Computed values

PBE0 gives monoclinic zinc metaphosphate (C2/c) a calculated band gap of 7.61 eV.
hybrid DFT (HSE06) gives hexagonal Li$_3$CuTiS$_4$ (P6$_3$mc) a calculated band gap of 2.28 eV.
hybrid DFT (HSE06) gives rhombohedral SnBiAsTe (R-3m) a calculated band gap of 0.00 eV.
DFT (PBE) gives monoclinic sodium ferrate(V) (P2$_1$) a calculated band gap of 0.32 eV.
DFT (r2SCAN) gives orthorhombic Mn$_2$Se$_2$S (Fddd) a calculated band gap of 0.00 eV.
hybrid DFT (HSE06) gives monoclinic CsCu$_3$TiS$_4$ (P2) a calculated band gap of 2.24 eV.
r²SCAN+U gives monoclinic YCrSbO$_6$ (C2) a calculated band gap of 0.77 eV.
hybrid DFT (HSE06) predicts that trigonal LiLaCdAs$_2$ (P3m1) has a calculated band gap of 0.72 eV.
hybrid DFT (HSE06) gives Cu4TiS4 (I-42m) a calculated band gap of 2.48 eV.
hybrid DFT (HSE06) predicts that tetragonal Hg$_2$HfF$_8$ (I-42m) has a calculated band gap of 4.44 eV.
r²SCAN+U gives orthorhombic Mn$_3$CrO$_6$ (Ibca) a calculated band gap of 0.00 eV.
optB86b-vdW predicts that TlAgSe (P21/m) has a calculated band gap of 0.37 eV.
hybrid DFT (HSE06) gives monoclinic Rb$_3$CaMgSbO$_6$ (C2) a calculated band gap of 4.50 eV.
DFT (PBE) predicts that orthorhombic MnPd$_2$ (Pnma) has a calculated band gap of 0.00 eV.
hybrid DFT (HSE06) predicts that NaBeBN2 (Pbcm) has a calculated band gap of 2.86 eV.
hybrid DFT (HSE06) predicts that CsPrHgSe3 (Cmcm) (remark: 4f levels left out) has a calculated band gap of 2.24 eV.